First-principles data

the reactant complex of the gas-phase abstraction Ru(Me-amd)2(CO)2 + H → Ru(CH3NC(CH3)NCH2)(Me-amd)(CO)2 + H2 (doublet; Me-amd: N,N'-dimethylacetamidinate) was studied in PBE0-D3(BJ)//ωB97X-D3(BJ) (remark: not checked against measurements), where its enthalpy relative to the separated reactants at 298 K equals -2.0 kJ mol⁻¹.
the reactant complex of the gas-phase oxidative addition Ir(acac)(cod) + HCl → IrH(acac)(cod)Cl (singlet; acac: acetylacetonate, cod: 1,5-cyclooctadiene) was studied in r²SCAN-D4//ωB97X-D3(BJ) (remark: not checked against measurements), where its enthalpy relative to the separated reactants at 298 K equals -46.2 kJ mol⁻¹.
Within r²SCAN-D4//ωB97X-D3(BJ), the complex of In(C2H5)F2 with Al(C2H5)2F formed when InF3 and Al(C2H5)3 exchange ligands in the gas phase (in the singlet electronic state) (remark: not checked against measurements) is found to have an enthalpy relative to the separated reactants at 298 K of -373.1 kJ mol⁻¹.
an intermediate of the gas-phase abstraction MoO2I2 + CH3 → MoO2I + CH3I (doublet, with both the old and the new bonds) was studied in r²SCAN-D4//ωB97X-D3(BJ) (remark: not checked against measurements), where its enthalpy relative to the separated reactants at 298 K equals -4.9 kJ mol⁻¹.
Within r²SCAN-D4//ωB97X-D3(BJ), the product complex for the gas-phase protonolysis reaction IrF6 + HCOOH → Ir(HCOO)F5 + HF (spin-3/2 state) (remark: not checked against measurements; strong spin-orbit coupling is left out) is found to have an enthalpy relative to the separated reactants at 298 K of 34.8 kJ mol⁻¹.
Within PW6B95-D3(BJ)//ωB97X-D3(BJ), the reactant adduct in the vapor-phase ligand-exchange step MoO2Cl2 + AlI3 → MoO2ClI + AlClI2 (in the singlet electronic state) (remark: not checked against measurements) is found to have an enthalpy relative to the separated reactants at 298 K of -83.3 kJ mol⁻¹.
Within ωB97M-V//ωB97X-D3(BJ), the complex of WH(O)Cl3 with AlH2Cl formed when WOCl4 and AlH3 exchange ligands in the gas phase (in the singlet electronic state) (remark: not checked against measurements) is found to have an enthalpy relative to the separated reactants at 298 K of -176.7 kJ mol⁻¹.
Within ωB97M-V//ωB97X-D3(BJ), the reactant complex of the gas-phase protolysis Al(CH3)3 + HCOOH → Al(HCOO)(CH3)2 + CH4 (singlet) (remark: not checked against measurements) is found to have an enthalpy relative to the separated reactants at 298 K of -80.3 kJ mol⁻¹.
Within PW6B95-D3(BJ)//ωB97X-D3(BJ), the reactant complex of the gas-phase abstraction Ti(CH3)Cl3 + H → Ti(CH3)Cl2 + HCl (doublet) (remark: not checked against measurements) is found to have an enthalpy relative to the separated reactants at 298 K of -1.6 kJ mol⁻¹.
Within r²SCAN-D4//ωB97X-D3(BJ), a ligand-exchange intermediate for MoOCl3(g) + BH3(g) → MoH(O)Cl2(g) + BH2Cl(g) (doublet, with both the old and the new bonds) (remark: not checked against measurements) is found to have an enthalpy relative to the separated reactants at 298 K of -104.3 kJ mol⁻¹.
the product complex of the gas-phase protolysis Rh(CH2CHCH2)3 + (CH3)3CNH2 → Rh((CH3)3CNH)(CH2CHCH2)2 + CH3CHCH2 (in the singlet electronic state) was studied in ωB97M-V//ωB97X-D3(BJ) (remark: not checked against measurements), where its enthalpy relative to the separated reactants at 298 K equals 51.7 kJ mol⁻¹.
Within ωB97M-V//ωB97X-D3(BJ), a ligand-exchange intermediate for B(CH3)3(g) + AlH3(g) → BH(CH3)2(g) + AlH2(CH3)(g) (S = 0, new bonds formed and old bonds not yet broken) (remark: not checked against measurements) is found to have an enthalpy relative to the separated reactants at 298 K of -69.2 kJ mol⁻¹.
Within ωB97M-V//ωB97X-D3(BJ), the reactant adduct in the vapor-phase protolysis step BCl3 + H2O2 → BCl2OOH + HCl (in the singlet electronic state) (remark: not checked against measurements) is found to have an enthalpy relative to the separated reactants at 298 K of -30.6 kJ mol⁻¹.
Within PBE0-D3(BJ)//ωB97X-D3(BJ), an intermediate of the gas-phase reaction Hf(CH3O)3Cp + HOSiH2OSiH2OH → Hf(OSiH2OSiH2OH)(CH3O)3 + CpH (singlet, whose only reacting bonds are the old H-O and the new Hf-O and the new H-C; path: direct proton transfer from the second OH; second reactant: a molecular model of a pair of neighbouring silanols; surface modeled: silica) (remark: not checked against measurements) is found to have an enthalpy relative to the separated reactants at 298 K of -60.7 kJ mol⁻¹.
the reactant complex of the gas-phase reaction Al(CH3CH(CH3)O)(CH3)2 + Si(OCH3)(OSiH3)3 → Al(OSi(OSiH3)3)(CH3CH(CH3)O)(CH3) + C2H6 (singlet; second reactant: a molecular model of a methoxy group; surface modeled: silica) was studied in PW6B95-D3(BJ)//ωB97X-D3(BJ) (remark: not checked against measurements), where its enthalpy relative to the separated reactants at 298 K equals -108.0 kJ mol⁻¹.
the reactant complex of the gas-phase protolysis SiH3N(CH3)2 + HCOOH → SiH2(N(CH3)2)(OCHO) + H2 (singlet) was studied in PW6B95-D3(BJ)//ωB97X-D3(BJ) (remark: not checked against measurements), where its enthalpy relative to the separated reactants at 298 K equals -31.6 kJ mol⁻¹.